r2SCAN on HSE06 geometries run on diamond cubic elemental silicon in Fd3̄m, Au(Si)–C(Si) complex, charge 0, spin 1/2, about Cs symmetry, nucleus: Si with 3 Si at 2.35 Å and 1 Au at 2.52 Å, with the most spin (remark: the isotropic part lacks core polarization) finished: ²⁹Si Fermi contact term = -184 MHz, b(²⁹Si) (A∥ = a + 2b) = -31.5 MHz
DD-PBE0 on HSE06 geometries run on beta-trisilicon tetranitride, point defect Cr(Si), charge 0, spin 1, about Cs symmetry, nucleus: Si with 4 N at 1.73 Å, 3.04 Å from the atom with the most spin (remark: the isotropic part lacks core polarization) finished: ²⁹Si Fermi contact term = -5.60 MHz, b(²⁹Si) (A∥ = a + 2b) = -0.85 MHz
DD-PBE0 on HSE06 geometries run on α-quartz silicon dioxide, B(Si)–C(O) complex, charge 0, spin 1/2, about C1 symmetry, nucleus: Si with 3 O at 1.62 to 1.63 Å and 1 C at 1.85 Å, 1.85 Å from the atom with the most spin (remark: the isotropic part lacks core polarization) finished: ²⁹Si Fermi contact term = 62.5 MHz, b(²⁹Si) (A∥ = a + 2b) = -3.30 MHz
HSE run on 4H-carborundum, B(C)–O(C) complex, 4H polytype, charge 0, spin 1/2, on the hexagonal site of C and the quasi-cubic site of C, about Cs symmetry, nucleus: Si with 4 C at 1.86 to 1.90 Å, 3.09 Å from the atom with the most spin, mean of 2 alike (remark: the isotropic part lacks core polarization) finished: ²⁹Si Fermi contact term = -27.6 MHz, b(²⁹Si) (A∥ = a + 2b) = -1.13 MHz